First-principles data

The vacancy-C pair (V_Si–C_Si) in alpha-quartz silica (space group P3₂21) (defect charge of 0) was studied in r²SCAN, where its Bader charge on a single O atom at 3.2 Å from the defect centre equals -1.61 e, its Bader charge on a single O atom at 3.3 Å from the defect centre equals -1.61 e, its Bader charge on a single O atom at 3.4 Å from the defect centre equals -1.40 e, its Bader charge on a single O atom at 3.6 Å from the defect centre, the lower of 2 distinct values there equals -1.60 e, its Bader charge of one O atom 3.6 Å from the defect center (higher value of the 2 types at that distance) equals -1.39 e and its Bader charge on a single O atom at 3.7 Å from the defect centre equals -1.61 e. An O atom (bonded to C and Si, and to Hf of the surface; one of 2 alike) of intact adsorbed Si(OEt)4 on hydroxylated monoclinic HfO2(-111), with 2.3 terminal OH and 2.3 bridging OH per nm² (coverage 0.76 per nm²) was studied in r2SCAN on r2SCAN+rVV10 geometries, where its initial-state Bader charge of O (no core hole) equals -1.35 e, its final-state Bader charge of O, including the core-hole charge equals -0.80 e, its gain in QTAIM electron population of the adsorbate due to the core hole (exaggerates the charge transfer) equals 0.19 and its max–min spread in initial-state O 1s chemical shifts among like atoms equals 0.12 eV.